With RPBE, we obtain for Cu adatom (single) on Cu(111), top layer Cu_3Ga in composition (remark: not checked against measurements; the added element's arrangement is assumed) a minimum activation energy for surface diffusion by hopping of 0.147 eV.
With r2SCAN+rVV10, we obtain for a single Mo adatom on W(110) with Au in a quarter of its top layer (remark: not checked against measurements; the added element's arrangement is assumed) a minimum activation energy for surface diffusion by hopping of 1.634 eV and an energy barrier for the exchange mechanism with a surface atom of 0.976 eV.
Calculations on a single Co adatom on Ru(0001) with Sn in a quarter of its top layer with r2SCAN+rVV10 (remark: not checked against measurements; the slab's magnetism may be an artefact; the added element's arrangement is assumed) yield a minimum activation energy for surface diffusion by hopping of 0.729 eV.